compound	case	method	remark	Hf 4f XPS binding energy difference (solid vs. Fermi level minus gas-phase HfF4 vs. vacuum level) [eV]
Ti3AlC(001)/m-HfO2(001)/Ti3AlC(001) stack	Hf atom (bonded to 5 O at 1.97 to 2.30 Å and 1 B at 2.58 Å; bonded to the added B; 2.6 Å into the monoclinic HfO2(001) from the electrode's outer plane) at interstitial B (0.6 Å outside the electrode's outer plane) in a stack	LAK ΔSCF on r2SCAN geometries	atoms' shifts narrowly missed their lab check; one small model of the interface; the stack's own moments are left out; a final state screened by an electron from the metal, up to 1 eV under the poorly screened one; the oxide's binding energies are probably too high	-8.86
monoclinic HfO2(010) between Mo(110) electrodes with 5.6 more O per nm²	Hf atom (bonded to 7 O at 1.98 to 2.31 Å; bonded to the added O; 2.7 Å into the monoclinic HfO2(010) from the electrode's outer plane) at interstitial O (1.5 Å outside the electrode's outer plane) in a stack	PBEsol ΔSCF on r2SCAN geometries	atoms' shifts narrowly missed their lab check; one small model of the interface; a final state screened by an electron from the metal, up to 1 eV under the poorly screened one; the oxide's binding energies are probably too high	-9.04
TaN(001)/amorphous HfO2/TaN(001) with an excess of 4.8 O atoms nm⁻²	Hf atom (bonded to 1 H at 2.00 Å and 5 O at 2.01 to 2.27 Å; bonded to the added H; 3.4 Å into the amorphous HfO2 from the electrode's outer plane) at interstitial H (1.8 Å into the amorphous HfO2 from the electrode's outer plane) in a stack	LAK ΔSCF on r2SCAN geometries	atoms' shifts narrowly missed their lab check; one small model of the interface; the stack has a lower, rebuilt form; a final state screened by an electron from the metal, up to 1 eV under the poorly screened one; the oxide's binding energies are probably too high	-7.99